We ran r2SCAN on a (0001)-oriented trigonal K3BiAs6Se12 surface [P-3] and found that its ionization energy is 4.6 eV.

We ran r2SCAN on a (10-14)-oriented rhombohedral Ti3O2 surface [R-3c] and found that its work function is 3.0 eV.